{"compound": "one adsorbed Os atom on an Cu(100) substrate", "method": "RPBE", "remark": "the same calculation in r2SCAN+rVV10 missed its lab check on barriers", "hopping diffusion barrier in the easiest direction [eV]": 1.002, "barrier for exchange with a surface atom [eV]": 0.494}